| crystal | symmetry | case | functional | result |
|---|---|---|---|---|
| Mn1 Ni1 Y1 | P63/mmc | - | r2SCAN meta-GGA | mass density 5.95 g/cm^3; energy of cohesion 4.17 eV per atom; DOS at EF 0.608 per eV per atom |
| ThRh2Sn | I4/mmm | no spin | r2SCAN meta-GGA | mass density 11.59 g/cm^3; energy of cohesion 5.73 eV per atom; DOS at EF 0.708 per eV per atom |
| C3 Mn2 Y2 | C2/m | - | r2SCAN meta-GGA | mass density 5.74 g/cm^3; decomposition energy ΔEd (compound minus competing phases) 27 meV per atom; energy of cohesion 5.71 eV per atom; DOS at EF 0.37 per eV per atom |
| Al2 La1 Pd1 | Cmcm | - | r2SCAN meta-GGA | mass density 5.78 g/cm^3; decomposition energy ΔEd (compound minus competing phases) 3 meV per atom; energy of cohesion 4.58 eV per atom; DOS at EF 0.47 per eV per atom |
| Cu5 Li1 Si2 | P4/mmm | - | GGA-PBEsol | mass density 6.87 g/cm^3; DOS at EF 0.22 per eV per atom |
| Ir1 P1 Ti1 | Pnma | treated as non-magnetic | r2SCAN meta-GGA | mass density 10.84 g/cm^3; energy of cohesion 6.20 eV per atom; DOS at EF 0.196 per eV per atom |
| double perovskite Lu2NiMnO6 | - | - | GGA-PBE | mass density 8.67 g/cm^3; decomposition energy ΔEd (compound minus competing phases) 30 meV per atom; energy of cohesion 6.01 eV per atom |
| B1 O4 V1 | I-4 | - | r2SCAN meta-GGA | mass density 2.49 g/cm^3; decomposition energy ΔEd (compound minus competing phases) 10 meV per atom; energy of cohesion 6.19 eV per atom |